Calculated properties

With r2SCAN, we obtain for Ta at the Σ7 (321)[-111] symmetric tilt grain boundary in fcc Rh (substituting on the most compressed Rh site, one solute atom per 0.81 nm²) (remark: this method missed its lab check) a segregation energy from a substitutional site in bulk Rh (negative if bound) of 0.05 eV.

With r2SCAN, we obtain for Ag segregant at the coincidence interface between Rh(111) and β-Si3N4(0001) (most compressed Rh site, solute density 1/1.56 nm⁻², coincidence cell 25:3, twist 30°, ε(Si3N4) = 2%, 2%) (remark: not checked against measurements; an idealized interface, with no sites tried inside the Si3N4) a segregation energy from a substitutional site in bulk Rh (negative if bound) of 0.26 eV.

Calculations on Al segregated to the coincidence interface between Rh(111) and Ti(0001) (1 solute per 1.00 nm², 16:13 surface unit cell match, twist angle 13.9°, Ti strain 1.6% and 1.6%) with RPBE (remark: not checked against measurements; an idealized interface, with no sites tried inside the Ti) yield a segregation energy from a substitutional site in bulk Rh (negative if bound) (most stable site) of 0.00 eV.

With r2SCAN, we obtain for Ta at the Rh(111)/α-quartz SiO2(0001) coincidence interface with O-terminated SiO2 (area per solute 0.81 nm², supercell with 13:4 surface cells, rotation angle 13.9°, in-plane strains in SiO2 of -1.5% and -1.5%) (remark: not checked against measurements; an idealized interface, with no sites tried inside the SiO2; may depend strongly on the coverage) a segregation energy from a substitutional site in bulk Rh (negative if bound) (most stable site) of -2.38 eV.